Calculated properties

r²SCAN with semicore states predicts that an O atom (bonded to 1 In and 3 Zn at 1.95 to 2.15 Å) in amorphous In-Zn oxide (In:Zn = 1:3) (defect-free, quenched sample 2) (remark: such values missed their lab check; a learned potential made the glass) has a ¹⁷O quadrupolar coupling constant C_Q of 2.87 MHz.

HSE06 on r²SCAN geometries predicts that an O atom (bonded to 1 In and 2 Ga; 3.95 Å from the defect) at interstitial H (charge +1; as a hydroxyl; nearest metals Ga at 2.5 Å, In at 2.6 Å, In at 2.7 Å, In at 2.9 Å and Ga at 2.9 Å) in amorphous form of InGaZnO4 (remark: such values missed their lab check; a learned potential made the glass; includes a lasting rearrangement of the glass) has a ¹⁷O quadrupolar coupling constant C_Q of 4.67 MHz.

LAK on r²SCAN geometries gives an O atom (bonded to 2 Ga and 1 Zn at 1.88 to 2.07 Å) in amorphous phase of In-Ga-Zn-O with 3:1:2 cation stoichiometry (no defects, quench #4) (remark: such values missed their lab check; a learned potential made the glass) a ¹⁷O quadrupolar coupling constant C_Q of 3.89 MHz.

HSE06 on r²SCAN geometries gives an O atom (bonded to 3 In at 2.02 to 2.19 Å) in amorphous In2O3 (defect-free, quenched sample 3) (remark: such values missed their lab check; a learned potential made the glass) a ¹⁷O quadrupolar coupling constant C_Q of 5.44 MHz.

HSE06 on r²SCAN geometries predicts that an O atom (bonded to 3 Ga; 3.84 Å from the defect) at interstitial H (charge -1; as a hydroxyl; nearest metals Ga at 2.4 Å, Ga at 2.4 Å, Ga at 2.8 Å, Ga at 3.2 Å and Ga at 3.4 Å) in amorphous form of Ga2O3 (remark: such values missed their lab check; a learned potential made the glass; metals trap two of the electrons, and in HSE06 such forms are almost never as stable as charge +1; includes a lasting rearrangement of the glass) has a ¹⁷O quadrupolar coupling constant C_Q of 4.93 MHz.

DFT-r2SCAN gives an O atom (bonded to 3 Ga; 3.68 Å from the defect) at interstitial H (charge -1; as a hydroxyl; nearest metals Ga at 2.5 Å, Ga at 2.5 Å, Ga at 2.7 Å, Ga at 3.0 Å and Ga at 3.1 Å) in amorphous In-Ga oxide (In:Ga = 1:5) (remark: such values missed their lab check; a learned potential made the glass; metals trap two of the electrons, and in HSE06 such forms are almost never as stable as charge +1; includes a lasting rearrangement of the glass) a ¹⁷O quadrupolar coupling constant C_Q of 4.28 MHz and a η (EFG) of 0.31.

DFT-r2SCAN gives an O atom (bonded to 1 In, 1 Ga and 1 Zn; 2.81 Å from the defect) at interstitial H (charge -1; as H on metal; nearest metals Ga at 1.6 Å, In at 2.2 Å, Zn at 2.5 Å, In at 3.4 Å and Ga at 3.5 Å) in amorphous In-Ga-Zn oxide (In:Ga:Zn = 1:1:4) (remark: such values missed their lab check; a learned potential made the glass; usually not the lowest form at this charge; includes a lasting rearrangement of the glass) a ¹⁷O quadrupolar coupling constant C_Q of 4.10 MHz and a η (EFG) of 0.74.

HSE06 on r²SCAN geometries gives an O atom (bonded to 1 In and 3 Zn; 3.33 Å from the defect) at an O vacancy (charge 0; the missing O was bonded to 3 In and 1 Zn; nearest metals Zn at 1.8 Å, In at 2.0 Å, In at 2.5 Å, In at 2.7 Å and Zn at 2.8 Å) in In-Zn-O in the amorphous phase (In:Zn at. ratio 1:1) (remark: such values missed their lab check; a learned potential made the glass; the sign means little, as η is near 1) a ¹⁷O quadrupolar coupling constant C_Q of 1.61 MHz.

DFT-r2SCAN predicts that an O atom (bonded to 3 In and 1 Zn at 2.01 to 2.23 Å) in amorphous In-Zn oxide (In:Zn = 2:1) (defect-free, quenched sample 1) (remark: such values missed their lab check; a learned potential made the glass) has a ¹⁷O quadrupolar coupling constant C_Q of -2.91 MHz and a η (EFG) of 0.44.

DFT-r2SCAN gives an O atom (bonded to 3 Ga; 2.23 Å from the defect) at an O vacancy holding one H (charge -1; as H on metal; the missing O was bonded to 3 Ga; nearest metals Ga at 1.5 Å, Ga at 1.6 Å, Ga at 2.1 Å, Ga at 2.7 Å and Ga at 3.4 Å) in amorphous phase of In-Ga-Zn-O with 1:4:1 cation stoichiometry (remark: such values missed their lab check; a learned potential made the glass; metals trap two of the electrons, and in HSE06 such forms are almost never as stable as charge +1) a ¹⁷O quadrupolar coupling constant C_Q of 5.19 MHz and a η (EFG) of 0.70.

HSE06 on r²SCAN geometries gives an O atom (bonded to 1 Ga and 2 Zn; 3.89 Å from the defect) at interstitial H (charge -1; as a hydroxyl; nearest metals Ga at 2.3 Å, Zn at 2.3 Å, In at 2.6 Å, Ga at 2.8 Å and Ga at 3.0 Å) in amorphous phase of In-Ga-Zn-O with 1:2:1 cation stoichiometry (remark: such values missed their lab check; a learned potential made the glass; it may ionize in a larger cell; metals trap two of the electrons, and in HSE06 such forms are almost never as stable as charge +1) a ¹⁷O quadrupolar coupling constant C_Q of 5.49 MHz.

LAK on r²SCAN geometries gives an O atom (bonded to 3 In; to 4 In without the defect; 2.10 Å from the defect) at an O vacancy (charge +2; the missing O was bonded to 2 In and 1 Zn; nearest metals In at 2.3 Å, In at 2.6 Å, Zn at 2.8 Å, Ga at 2.9 Å and Ga at 3.4 Å) in amorphous In-Ga-Zn oxide (In:Ga:Zn = 3:2:1) (remark: such values missed their lab check; a learned potential made the glass) a ¹⁷O quadrupolar coupling constant C_Q of 4.62 MHz.

HSE06 on r²SCAN geometries gives an O atom (bonded to 1 In, 1 Ga and 1 Zn; 2.80 Å from the defect) at an O vacancy holding two H (charge +2; as one H on metal and a hydroxyl; the missing O was bonded to 2 In and 2 Zn; nearest metals Zn at 1.8 Å, In at 2.1 Å, In at 2.4 Å, Zn at 3.0 Å and Ga at 3.4 Å) in amorphous phase of In-Ga-Zn-O with 1:1:2 cation stoichiometry (remark: such values missed their lab check; a learned potential made the glass) a ¹⁷O quadrupolar coupling constant C_Q of 4.51 MHz.

LAK on r²SCAN geometries predicts that an O atom (bonded to 2 In and 1 Ga; 3.44 Å from the defect) at an O vacancy holding one H (charge +1; as H on metal; the missing O was bonded to 3 In and 1 Ga; nearest metals In at 2.0 Å, Ga at 2.0 Å, In at 2.7 Å, In at 3.3 Å and Ga at 3.6 Å) in amorphous phase of In-Ga-Zn-O with 2:1:1 cation stoichiometry (remark: such values missed their lab check; a learned potential made the glass) has a ¹⁷O quadrupolar coupling constant C_Q of 4.34 MHz.

DFT-r2SCAN gives an O atom (bonded to 3 In at 2.02 to 2.09 Å) in amorphous phase of In-Ga-Zn-O with 3:1:1 cation stoichiometry (no defects, quench #4) (remark: such values missed their lab check; a learned potential made the glass) a ¹⁷O quadrupolar coupling constant C_Q of 4.08 MHz and a η (EFG) of 0.21.

r²SCAN with semicore states gives an O atom (bonded to 1 In and 2 Ga at 1.86 to 2.17 Å) in amorphous In-Ga oxide (In:Ga = 1:1) (defect-free, quenched sample 4) (remark: such values missed their lab check; a learned potential made the glass) a ¹⁷O quadrupolar coupling constant C_Q of 4.05 MHz.

DFT-r2SCAN predicts that an O atom (bonded to 4 Zn; 2.92 Å from the defect) at interstitial H (charge -1; as H on metal; nearest metals Zn at 1.7 Å, Zn at 2.0 Å, Zn at 2.2 Å, Zn at 3.0 Å and Ga at 3.2 Å) in Ga-Zn-O in the amorphous phase (Ga:Zn at. ratio 1:5) (remark: such values missed their lab check; a learned potential made the glass; usually not the lowest form at this charge) has a ¹⁷O quadrupolar coupling constant C_Q of 1.54 MHz and a η (EFG) of 0.70.

DFT-r2SCAN gives an O atom (bonded to 1 In, 1 Ga and 1 Zn; 2.80 Å from the defect) at an O vacancy holding two H (charge +2; as one H on metal and a hydroxyl; the missing O was bonded to 2 In, 1 Ga and 1 Zn; nearest metals Ga at 1.7 Å, In at 2.2 Å, Zn at 2.6 Å, In at 2.7 Å and Ga at 3.7 Å) in amorphous phase of In-Ga-Zn-O with 1:3:2 cation stoichiometry (remark: such values missed their lab check; a learned potential made the glass) a ¹⁷O quadrupolar coupling constant C_Q of 5.47 MHz and a η (EFG) of 0.52.

LAK on r²SCAN geometries predicts that an O atom (bonded to 1 In, 1 Ga and 2 Zn; 3.16 Å from the defect) at interstitial H (charge -1; as a hydroxyl; nearest metals Zn at 2.7 Å, In at 2.8 Å, In at 2.8 Å, In at 2.8 Å and Zn at 2.9 Å) in amorphous phase of In-Ga-Zn-O with 5:1:3 cation stoichiometry (remark: such values missed their lab check; a learned potential made the glass; it may ionize in a larger cell; metals trap two of the electrons, and in HSE06 such forms are almost never as stable as charge +1; includes a lasting rearrangement of the glass) has a ¹⁷O quadrupolar coupling constant C_Q of 2.26 MHz.

LAK on r²SCAN geometries predicts that an O atom (bonded to 2 In, 1 Ga and 1 Zn; to 2 In and 1 Ga without the defect; 2.80 Å from the defect) at interstitial H (charge -1; as H on metal; nearest metals Zn at 1.8 Å, In at 1.8 Å, In at 2.8 Å, Ga at 2.9 Å and In at 3.0 Å) in amorphous phase of In-Ga-Zn-O with 4:1:1 cation stoichiometry (remark: such values missed their lab check; a learned potential made the glass; usually not the lowest form at this charge) has a ¹⁷O quadrupolar coupling constant C_Q of -3.67 MHz.

DFT-r2SCAN predicts that an O atom (bonded to 2 In and 1 Zn; to 2 In, 1 Ga and 1 Zn without the defect; 1.78 Å from the defect) at an O vacancy (charge +2; the missing O was bonded to 2 In and 2 Zn; nearest metals Zn at 1.9 Å, In at 2.2 Å, In at 2.3 Å, Zn at 2.6 Å and Ga at 3.2 Å) in amorphous phase of In-Ga-Zn-O with 5:1:6 cation stoichiometry (remark: such values missed their lab check; a learned potential made the glass) has a ¹⁷O quadrupolar coupling constant C_Q of 5.14 MHz and a η (EFG) of 0.21.